Simulation summary

Within HISS, the F-decorated V_S near the interface between amorphous HfO2 and monolayer MoS2 (1.5 Å from interface 1 in monolayer MoS2) (remark: one site in one model; the same calculation in HSE06 missed its lab check) is found to have an E_t − E_V (+1/0, ML MoS2) of 1.17 eV and an E_t − E_V (0/-1, ML MoS2) of 2.13 eV.
interstitial oxygen near the interface between amorphous Al2O3 and monolayer MoS2 (interface 1, 2.1 Å into a-Al2O3, bonds to 1 Al + 1 O (q = +2) and to 2 Al + 1 H (q = -2)) was studied in r2SCAN+rVV10 (remark: one site in one model; a metastable level in HSE06; the glass itself may hold the carrier; the defect moves or rebonds away from this site; the same calculation in HSE06 missed its lab check), where its E_t − E_V (-1/-2, ML MoS2) equals 0.37 eV.
Within HSE06+D3(BJ), interstitial H near the interface of amorphous SiO2 on monolayer MoS2 (0.4 Å into the monolayer MoS2 from interface 2, bonded to 1 O at charge +1, bonded to 1 S at charge -1) (remark: one site in one model; its depth differs with its charge; this method missed its lab check) is found to have an E_t − E_V (+1/0, ML MoS2) of 1.56 eV, a (+1/0) transition level below the conduction band minimum of monolayer MoS2 of 0.56 eV, a trap energy E_T − E_V for the +1/0 transition, with respect to the a-SiO2 valence band of 4.33 eV and a thermodynamic transition level (+1/0), energy below the conduction band minimum of amorphous SiO2 of 3.14 eV.